Calculated properties

With HSE06, we obtain for Sc2ZnN (Cmcm) a density of states within about 0.2 eV of the Fermi energy of 0.341 states/eV per atom.

Calculations on the (001) facet of Ge2LaPd4 (P42/mnm, #136) (thickness t = 3.9 Å) with r2SCAN (remark: doubtful) yield a density of states within about 0.2 eV of the Fermi energy of 0.878 states/eV per atom.

With vdW-DF3-opt2, we obtain for the (101) surface of RhNi2Zn3 (P4/mmm) (11.0 Å film) a density of states within about 0.2 eV of the Fermi energy of 0.515 states/eV per atom.

Calculations on the (010) surface of WPt2 (Immm) (5.9 Å film) with LDA yield a density of states within about 0.2 eV of the Fermi energy of 1.367 states/eV per atom.

With r2SCAN, we obtain for Ga2LaSc2 (I4/mmm, #139) a density of states within about 0.2 eV of the Fermi energy of 0.717 states/eV per atom.

Calculations on Ga3PtRu2 (P4/mmm, #123) with PBEsol yield a density of states within about 0.2 eV of the Fermi energy of 0.468 states/eV per atom, a modulus of rigidity (Hill average) of 78.27 GPa, a Young's modulus (Voigt–Reuss–Hill average) of 209.5 GPa, a C11 of 302.2 GPa, a C12 of 187.0 GPa and a C13 of 156.3 GPa.

Calculations on MgPd4Sn2Y (R-3m, #166) with PBEsol yield a density of states within about 0.2 eV of the Fermi energy of 0.401 states/eV per atom, a modulus of rigidity (Hill average) of 34.64 GPa, a Young's modulus (Voigt–Reuss–Hill average) of 94.89 GPa, a C11 of 192.5 GPa, a C12 of 99.64 GPa and a C13 of 95.40 GPa.

With r2SCAN+D3(BJ)-ATM, we obtain for the (100) facet of Ag5Cu3 (C2/m, #12) (thickness t = 13.5 Å) a density of states within about 0.2 eV of the Fermi energy of 0.306 states/eV per atom.

With PBEsol, we obtain for the (10-10) facet of Al3CuSi2Y3 (P-62m, #189) (thickness t = 5.9 Å) a density of states within about 0.2 eV of the Fermi energy of 0.320 states/eV per atom.

Calculations on a (110) film of YAuCuIn (about 10 Å thick, with Ag for the outermost Au) with r2SCAN yield a density of states within about 0.2 eV of the Fermi energy of 0.578 states/eV per atom.

With r2SCAN, we obtain for the (101) facet of NiPTa4 (P4/mcc, #124) (thickness t = 5.7 Å) a density of states within about 0.2 eV of the Fermi energy of 0.951 states/eV per atom.

With v2-sregTM, we obtain for In3LaSc2 (P4/mmm, #123) a density of states within about 0.2 eV of the Fermi energy of 0.632 states/eV per atom.